Calculated properties

| compound | symmetry | case | method | remark | result |
|---|---|---|---|---|---|
| monoclinic HfO2 | P21/c | Sc on Hf's site next to Si on Hf's site, charge 0, spin 1/2, about C1 symmetry, nucleus: Sc with 6 O at 2.05 to 2.27 Å, part of the defect, 3.04 Å from the atom with the most spin | DD-PBE0 on HSE06 geometries | not checked against measurements; a lower, rearranged state exists | nuclear quadrupole coupling constant of ⁴⁵Sc -33.9 MHz |
| a-SiO₂ with F at an areal density of 4.1 × 10¹⁴ cm⁻² | - | etch step (*O)2SiF2 + COF2(g) → (*O)SiF3 + *OCOF (COF2 breaking the Si-O back bond; once the site has reacted with 1 HF), at the silicon atom that originally has 1.56 and 1.57 Å Si-F bonds and 1.60 and 1.60 Å Si-O bonds, losing the 1.60 Å bond, 1.45 nm² per cell | HSE06-D3(BJ)//r2SCAN+rVV10 | not checked against measurements; one patch of a glass that a learned potential made; one site of one small amorphous model; the surface is metastable, as it has a lower form | adsorption energy E_ads before reaction (negative = exothermic) -0.34 eV; energy of the product state with respect to the non-interacting reactants -0.50 eV; ΔE_rxn (separated reactants → product, best site found) -0.58 eV |